First-principles data

Task: estimate the HSE03 result for Al5Co4Mo [P4/mmm, no. 123] (ε_biax = +2.4% in the (001) plane) (remark: doubtful).
Answer: strain energy per atom 16.25 meV/atom

Task: estimate the PET-OMAD-S (machine-learned potential) result for sigma-phase AlTa2 (ε_biax = +2.4% in the (110) plane).
Answer: strain energy per atom 18.58 meV/atom and mean biaxial stress (tension positive) 7.111 GPa

Task: estimate the PBEsol result for anti-K2NiF4-type K4OBr2 (uniaxial strain ∥ [110]: +3%, transverse dimensions constant).
Answer: strain energy per atom 2.138 meV/atom and uniaxial tensile stress (negative in compression) 0.783 GPa

Q: What does r2SCAN give for BeNaKGeCl6 [R3, no. 146] (ε_biax = -1% in the (0001) plane)?
A: The strain energy per atom is 0.384 meV/atom and the mean biaxial stress (tension positive) is -0.189 GPa.

Task: estimate the PET-OMAD-S (machine-learned potential) result for Y6AsBi3Sb2 [C2, no. 5] ([100] axis strained uniaxially by -1.5%).
Answer: strain energy per atom 1.355 meV/atom and uniaxial tensile stress (negative in compression) -1.005 GPa

Task: estimate the EAM (force field) result for MoW5Ta [Fmm2, no. 42] (ε_biax = -1.5% in the (001) plane).
Answer: strain energy per atom 12.09 meV/atom and mean biaxial stress (tension positive) -8.253 GPa

Q: What does PBEsol give for BiO2 (bismuth tetroxide) [C2/c, no. 15] (ε_biax = +3% in the (001) plane)?
A: The strain energy per atom is 11.50 meV/atom and the mean biaxial stress (tension positive) is 4.416 GPa.

Q: What does r2SCAN give for 36H-carborundum (ε_biax = -2.25% in the (0001) plane)?
A: The strain energy per atom is 21.46 meV/atom and the mean biaxial stress (tension positive) is -15.41 GPa.

Task: estimate the r2SCAN result for Ga6AlN3As4 [Imm2] (+3.38% shear strain between [010] and [001]).
Answer: strain energy per atom 4.334 meV/atom and stress in shear 2.380 GPa

Task: estimate the PET-OMAD-S (machine-learned potential) result for BiAgSrBa [F-43m, no. 216] (ε_biax = +2% in the (111) plane).
Answer: strain energy per atom 4.575 meV/atom and mean biaxial stress (tension positive) 1.083 GPa

Task: estimate the rev-vdW-DF2 result for δ-GaSe [P63mc] (-1.2% uniaxial strain along [1-100]).
Answer: strain energy per atom 1.013 meV/atom and uniaxial tensile stress (negative in compression) -1.012 GPa

Q: What does MACE-MPA-0 (machine-learned potential) give for VPd3 [Pm-3m] (-1% biaxial strain in the (001) plane)?
A: The strain energy per atom is 2.541 meV/atom and the mean biaxial stress (tension positive) is -2.791 GPa.